Calculations on an In atom (bonded to 5 O at 2.09 to 2.27 Å) in amorphous multicomponent oxide with In, Ga and Zn cations in a mole ratio of 2:1:2 (defect-free, melt-quenched sample 1) with r²SCAN (remark: such values missed their lab check, which had only other elements; a learned potential made the glass) yield a quadrupole coupling C_Q of ¹¹⁵In of 297 MHz and a field-gradient asymmetry η of 0.28.
Calculations on interstitial Na at the (110) antiphase boundary in cubic GaAs [F-43m] (after a lateral shift from the ideal structure, charge state +1) with r²SCAN (VASP) (remark: not checked against measurements) yield a segregation energy (on the lowest site in the fault, negative if bound) of -0.029 eV and a segregation energy (on the lowest site near the fault, negative if bound) of -0.091 eV.
With scalar-relativistic r²SCAN, we obtain for an isolated pair of neutral B and Sr atoms (lowest electronic state found) an energy of the next electron configuration found above the lowest (0.125 Å apart) of 0.14 eV, an energy of the next electron configuration found above the lowest (0.15 Å apart) of 0.21 eV, an energy of the next electron configuration found above the lowest (0.2 Å apart) of 0.11 eV, an energy of the next electron configuration found above the lowest (0.25 Å apart) of 0.16 eV, an energy of the next electron configuration found above the lowest (0.3 Å apart) of 0.87 eV and an energy of the next electron configuration found above the lowest (0.6 Å apart) of 0.88 eV.
With r²SCAN-D4//PBE0-D3(BJ), we obtain for the gas-phase reaction Si(CH3)3(OC(CH3)(CHC(CH3)(O))) → Si(CH2)(CH3)(OC(CH3)(CHC(CH3)(O))) + CH4 (remark: the same calculation in ωB97M-V missed its lab check on main-group barriers) an activation enthalpy at 298 K (one step) of 284.9 kJ/mol.
With r²SCAN, we obtain for an In atom (bonded to 6 O at 2.07 to 2.38 Å) in glassy InGaZnO4 (defect-free, melt-quenched sample 8) (remark: such values missed their lab check, which had only other elements; a learned potential made the glass) a quadrupole coupling C_Q of ¹¹⁵In of -248 MHz and a field-gradient asymmetry η of 0.59.
With rev-vdW-DF2, we obtain for the band of the Si-H stretch of SiH bonded to three Si (one mode per cell) at the reacting site before the step Si-H* + HfCl4 → Si-HfCl3* + HCl on H-terminated Si(100)-(2×1) (one H per dimer atom) (supercell cross-section 1.2 nm²) a mean length of the stretching bonds of 1.505 Å.
Calculations on a loss peak (mostly the symmetric C-H stretch of CH3 bonded to C) in the infrared difference spectrum (after less before, reacting groups only, field normal to the surface, 20 cm-1 line width) of the step O-H* + O-Hf(NEtMe)3* → (O)2Hf(NEtMe)2* + HNEtMe (earlier: Hf(NEtMe)4 binds at O-H and loses NEtMe as HNEtMe) on amorphous SiO2 with 4.1 OH per nm² (1.5 nm² cell) with r²SCAN+rVV10 (remark: such values missed their lab check in r2SCAN+rVV10; one small patch, and a learned potential made the glass; the product may have lower forms) yield a harmonic wavenumber of 3014 cm-1.
Calculations on gaseous Ta(OMe)3 (name: trimethoxotantalum) with r²SCAN-D4//ωB97X-D3(BJ) (remark: not checked against measurements; the ion is at best metastable) yield an adiabatic electron affinity of -0.26 eV and an anion vertical detachment energy of 0.36 eV.
With a collision-limit estimate on ωB97M(2)//PBE0-D3(BJ) with Lindemann falloff, we obtain for the gas-phase reaction Sc(Me-amd)3 → Sc(Me-amd)2 + Me-amd (Me-amd: N,N'-dimethylacetamidinate) (remark: not checked against measurements) a log10 of an upper bound on the rate constant in s⁻¹ (300 °C, in 100 Pa of N2) of -22.8.
With LAK on r²SCAN geometries, we obtain for an H atom (neighbours Ga at 1.62 Å (which has 3 O), Zn at 2.16 Å (5 O), Zn at 2.18 Å (4 O); nearest O at 2.56 and 2.59 Å) at an O vacancy holding one H (charge +1; as H on metal; the missing O was bonded to 1 Ga and 3 Zn; nearest metals Ga at 1.7 Å, Zn at 2.1 Å, Zn at 2.1 Å, Zn at 2.3 Å and Ga at 3.0 Å) in amorphous In-Ga-Zn oxide (In:Ga:Zn = 1:3:2) (remark: such values missed their lab check, which had only other elements; a learned potential made the glass) a quadrupole coupling C_Q of ²H of 0.060 MHz and a field-gradient asymmetry η of 0.12.
With GGA-PBEsol, we obtain for P42/nmc tetragonal Hf0.5Zr0.5O2, Sr on 3.12% of cation sites, compensating O vacancies on 1.56% of O sites (epitaxial constraint: polar phase (111), biaxial strain -3%, orientation of lowest energy for this phase, 1 SQS, Zr16Hf15SrO63) (remark: not checked against measurements; the tetragonal cell is distorted, and is tetragonal only on average) a shortest edge of the pseudocubic cell of 5.113 Å, a middle edge of the pseudocubic cell of 5.122 Å and a longest edge of the pseudocubic cell of 5.249 Å.
Calculations on the reaction Hf* + 4 F* + THF(g) → Hf vacancy + HfF4(THF)(g) at a top Hf atom (originally bonded to 6 F) on (100) surface of HfF4 (1.52 nm^2 surface supercell) with ωB97M-V//r²SCAN+rVV10 (remark: not checked against measurements) yield an overall reaction energy per atom removed of 2.59 eV.
Calculations on an O atom (bonded to 2 Ga and 1 Zn; 3.31 Å from the defect) at an O vacancy (charge +2; the missing O was bonded to 3 In and 1 Ga; nearest metals Ga at 1.6 Å, In at 2.1 Å, In at 2.5 Å, In at 2.8 Å and In at 3.3 Å) in amorphous multicomponent oxide with In, Ga and Zn cations in a mole ratio of 4:1:1 with r²SCAN (remark: such values missed their lab check; a learned potential made the glass) yield a quadrupole coupling C_Q of ¹⁷O of 4.71 MHz and a field-gradient asymmetry η of 0.58.
With PBEsol ΔSCF on r²SCAN+rVV10 geometries, we obtain for a surface Ti atom (bonded to 2 H and 8 Si, and to B of the adsorbate; 0.1 Å above the adsorbate-free surface's top heavy atom) beside reacted B2H6 (rearranged) on bare C54-TiSi2(001) (coverage 0.64 per nm²) (remark: its lab check passed, but had no case like this; the thin slab distorts; the surface is metastable, as it has a lower form; its calibration, in a metal, may not carry over; other products may be lower) a core-level Ti 2p3/2 binding energy (from the Fermi level, calibrated to one measured line) of 454.08 eV.
Calculations on RhH* + * → Rh* + H* on Rh(111), with * a surface site with RPBE//rev-vdW-DF2 yield an activation barrier from the adsorbed reactant of 0.28 eV.
Calculations on gaseous AlF(NH2) (name: amidofluoroaluminium) with ωB97M-V//ωB97X-D3(BJ) yield a Al 3s share of the extra electron's orbital in the relaxed anion of 54 %, a Al 3p share of the extra electron's orbital in the relaxed anion of 23 %, a F 2p share of the extra electron's orbital in the relaxed anion of 4 %, a share of the extra electron's orbital in the relaxed anion that lies outside the free atoms' occupied shells of 9 % and a root-mean-square radius of the extra electron's orbital in the relaxed anion of 2.0 Å.
With B3LYP-D4/C-PCM with no outer waters, we obtain for the aqueous species Fe(NH3)3(H2O)3³⁺ (octahedral structure, 2S + 1 = 6) a highest harmonic wavenumber of 3796 cm-1.
Calculations on a C atom (bonded to 2 H, N and C; one of 3 alike) of intact adsorbed NEt3 on amorphous HfO2 with 6.7 OH groups/nm² (coverage 0.84 × 10¹⁴ cm⁻²) with HSE06 ΔSCF on r²SCAN+rVV10 geometries (remark: not checked against measurements; one small patch, and a learned potential made the glass) yield a core-level C 1s binding-energy shift (relative to C bonded to 2 H, N and C in gaseous NEt3) of -0.97 eV.
With scalar-relativistic r²SCAN, we obtain for a two-atom system of uncharged Te and Ba in free space (spin-polarized (unrestricted), lowest state found) an expectation value of S² (2.4 Å apart) of 0.00 and an expectation value of S² (2.6 Å apart) of 0.00.
Calculations on the reaction CH2CHC(O)CHCCC* + O* → CH2CC(O)CHCCC* + OH* on Ir(211) with RPBE//rev-vdW-DF2 (remark: not checked against measurements) yield a reaction energy (each species adsorbed separately) of 0.15 eV.
With r²SCAN molecular dynamics, we obtain for the N PKA in Si2N2O (200-atom sinoite supercell with a > b > c at 0 K, struck atom 3-fold coordinated by Si, momentum along [0.34 0.45 -1], at 51° to the direction of a bonded atom, initial line of flight passing 1.3 Å from the Si atom 1.1 Å ahead) a greatest kinetic energy of any other atom (after a recoil of 11.9 eV) of 0.6 eV, a greatest kinetic energy of any other atom (after a recoil of 14.3 eV) of 0.8 eV, a greatest kinetic energy of any other atom (after a recoil of 15.7 eV) of 0.8 eV and a greatest kinetic energy of any other atom (after a recoil of 17.2 eV) of 0.7 eV.
With r²SCAN, we obtain for a carbon interstitial defect in tetragonal Al3Ti [I4/mmm] (ground-state configuration, C adjacent to 4 Al and 2 Ti) (remark: rough, from a coarse k-mesh) a relaxation volume of 4.9 Å³.
With dielectric-dependent range-separated hybrid r²SCAN, we obtain for Te_i (intralayer) in free-standing monolayer 2H-MoTe2 (remark: a charge is only barely stable) a most stable charge with Fermi level in mid gap of 0.00 e, a highest stable charge of 2 e and a lowest stable charge of -1 e.
With r²SCAN, we obtain for the 11 O atoms (those within 4 Å of the defect) at interstitial H (charge -1; as H on metal; nearest metals Zn at 1.7 Å, In at 1.9 Å, In at 2.6 Å, Zn at 2.7 Å and In at 3.0 Å) in amorphous multicomponent oxide with In, Ga and Zn cations in a mole ratio of 2:1:1 (remark: not checked against measurements; a learned potential made the glass; usually not the lowest form at this charge; without the cell's charged background, about 0.2 eV higher per unit of positive charge) a mean initial-state O 1s binding-energy shift (relative to the same atoms without the defect) of -0.15 eV.